Compound & Case & Method & Remark & Smallest principal component of the static permittivity tensor & Middle eigenvalue of the static dielectric tensor & Highest principal value of the static permittivity tensor \\
\hline
perovskite SrTiO3 with 1 Mg for Ti and 1 O vacancy in 4 formula units & lowest arrangement found, stress-free, space group Pm, pseudocubic axes a ≤ b ≤ c, single domain at 0 K and fixed strain & r²SCAN+rVV10 with PBEsol's Born charges and ε∞ & this method missed its lab check; a very soft mode makes the permittivity uncertain along one axis; the cell is polar, so this may be a frozen ferroelectric's response; omits the quantum motion that keeps real SrTiO3 non-polar & 66.3 & 80.9 & 291 \\